Simulation summary

β-CsBiS2 (001) (film 3.6 angstroms in thickness) was studied in HSE12s, where its valence band maximum below the vacuum level equals 4.87 eV.
Within PBEsol, orthorhombic Li2ZrO3 (100) (No. 65) (film 4.2 angstroms in thickness) is found to have a valence band maximum below the vacuum level of 5.80 eV.
Within HSE06, hexagonal Sc4SnC2Se (11-20) (No. 187) (film 5.1 angstroms in thickness) is found to have a valence band maximum below the vacuum level of 3.82 eV.
A sheet of NiSe2 was studied in r2SCAN+SOC, where its valence band maximum below the vacuum level equals 4.99 eV.
Within HISS, a sheet of Ag2HfCl6 is found to have a valence band maximum below the vacuum level of 8.49 eV.
rhombohedral Sr2AuN (11-20) (No. 160) (film 7.6 angstroms in thickness) was studied in HSE06, where its valence band maximum below the vacuum level equals 2.05 eV.
A thin film exposing the (010) face of MgSiPAs (~8 Å thick ({110} of the parent tetragonal lattice)) was studied in HSE12, where its valence band maximum below the vacuum level equals 5.85 eV.
monoclinic Mg2Sn2GeO8 (100) (No. 12) (film 10.0 angstroms in thickness) was studied in HSE06, where its valence band maximum below the vacuum level equals 7.50 eV.
Within r2SCAN, orthorhombic Ag2HgGeSe2Te2 (110) (No. 42) (film 9.2 angstroms in thickness) is found to have a valence band maximum below the vacuum level of 5.39 eV.
Experiment gives AgBr (Fm-3m) an ionisation energy of 6 eV (p-type). rocksalt AgBr (110) (No. 225) (film 14.0 angstroms in thickness) was studied in PBEsol, where its valence band maximum below the vacuum level equals 5.35 eV.
monoclinic Pb5Sn2Se7 (001) (No. 12) (film 9.5 angstroms in thickness) was studied in MS0, where its valence band maximum below the vacuum level equals 4.57 eV.
rhombohedral Hg4ZnSe2Te3 (11-20) (No. 160) (film 8.9 angstroms in thickness) was studied in LDA, where its valence band maximum below the vacuum level equals 5.28 eV.
Within PBEsol, wolframite-type ScNbO4 (010) (No. 13) (film 11.3 angstroms in thickness) is found to have a valence band maximum below the vacuum level of 7.08 eV.
Within SG4, trigonal Y2SSeH2 (11-20) (No. 164) (film 5.6 angstroms in thickness) is found to have a valence band maximum below the vacuum level of 4.64 eV.
orthorhombic AlAsO4 (100) (No. 65) (film 6.0 angstroms in thickness) was studied in r2SCAN, where its valence band maximum below the vacuum level equals 8.31 eV.
As measured, PbTiO3 (P4mm) has an ionisation energy of 6.9 eV (valence band maximum relative to vacuum). The (010) surface of PbTiO3 (C2/m) (3.8 Å film) was studied in r2SCAN, where its valence band maximum below the vacuum level equals 5.79 eV.
tetragonal TaAsO5 (100) (No. 85) (film 16.6 angstroms in thickness) was studied in r2SCAN+D3(BJ), where its valence band maximum below the vacuum level equals 8.13 eV.
Within HSE06, tetragonal Gd2O2Te (101) (No. 139) (film 11.2 angstroms in thickness) is found to have a valence band maximum below the vacuum level of 2.99 eV.
rhombohedral In2Ga3AsSb4 (11-20) (No. 160) (film 8.8 angstroms in thickness) was studied in PBEsol, where its valence band maximum below the vacuum level equals 4.64 eV.
Within HSE06, monoclinic GdNbO4 (110) (No. 15) (film 9.6 angstroms in thickness) is found to have a valence band maximum below the vacuum level of 6.15 eV.
monoclinic FrCdI3 (001) (No. 12) (film 12.2 angstroms in thickness) was studied in r2SCAN+rVV10, where its valence band maximum below the vacuum level equals 6.00 eV.
Within r2SCAN, orthorhombic ordered GaAs0.5Sb0.5 (100) (No. 31) (film 8.3 angstroms in thickness) is found to have a valence band maximum below the vacuum level of 4.98 eV.
orthorhombic Ca2MgSe3 (100) (No. 71) (film 8.1 angstroms in thickness) was studied in HSE06, where its valence band maximum below the vacuum level equals 5.17 eV.
An isolated sheet of rhombohedral SnInSbTe4 (No. 160) (layer count 1) was studied in r2SCAN+rVV10 (remark: doubtful), where its valence band maximum below the vacuum level equals 5.35 eV.
orthorhombic ordered CdS0.5Se0.5 (100) (No. 59) (film 7.8 angstroms in thickness) was studied in r2SCAN, where its valence band maximum below the vacuum level equals 5.33 eV.
Within mTASK, the (010) surface of Cd5S3Se2 (Imm2) (10.5 Å film) is found to have a valence band maximum below the vacuum level of 6.01 eV.
Within HISS, a sheet of HfSn4SSe9 (remark: doubtful) is found to have a valence band maximum below the vacuum level of 6.77 eV.
rhombohedral KLiTlSb (11-20) (No. 160) (film 9.4 angstroms in thickness) was studied in HSE12, where its valence band maximum below the vacuum level equals 3.70 eV.
Within r2SCAN, orthorhombic ordered Cd0.5Hg0.5Te (001) (No. 62) (film 12.0 angstroms in thickness) is found to have a valence band maximum below the vacuum level of 4.92 eV.
The point defect Se_S (site 2 of 2) in a sheet of W3MoS4Te4 (1 in every 12 substituted) was studied in PBEsol, where its valence band maximum below the vacuum level equals 5.06 eV.
Within HSE06, trigonal LiBaInCl6 (11-20) (No. 149) (film 9.9 angstroms in thickness) is found to have a valence band maximum below the vacuum level of 8.23 eV.
An isolated sheet of ScOI was studied in rev-vdW-DF2, where its valence band maximum below the vacuum level equals 5.93 eV.